Formula & Symmetry & System & Method & E(ε) − E(0) [meV per atom] & Half-trace of the in-plane stress tensor (compression negative) [GPa] \\
\hline
hexagonal diamond silicon & - & under biaxial strain of +3% in the (10-10) plane & DFT-PBEsol & 22.58 & 5.779 \\
tetragonal tin cadmium selenide SnCd$_4$Se$_5$ & I-4 & under biaxial strain of +1% in the (001) plane & SG4 & 0.452 & 0.278 \\